Calculated properties

r2SCAN gives the Ga vacancy-H complex in the near-interface region of Al2O3 on As-terminated (001) In0.5Ga0.5As (in the In0.5Ga0.5As, 5.4 Å away from interface 1 with Al2O3, top (001) face, arsenic termination) (remark: one site in one model; includes a wider rearrangement of the stack; the same calculation in HSE06 missed its lab check) an ε(0/-2) − E<sub>VBM</sub>, In<sub>0.5</sub>Ga<sub>0.5</sub>As of 0.03 eV.
HSE06 gives the point defect Mg<sub>Ti</sub> in anatase (TiO<sub>2</sub>) (net magnetization 2 μB (q = +2), 1 μB (q = +1)) (remark: the same atoms are lower as another defect; such values missed their lab check) a lattice relaxation energy in charge state +2, starting from the relaxed structure of charge state +1 of 0.83 eV, a HR factor, q = +2, starting at the q = +1 geometry of 17, an effective phonon energy at charge +2, +2/+1 configuration coordinate of 40 meV, a lattice relaxation energy in charge state +1, starting from the relaxed structure of charge state +2 of 1.43 eV, a HR factor, q = +1, starting at the q = +2 geometry of 28 and an effective phonon energy at charge +1, +2/+1 configuration coordinate of 47 meV.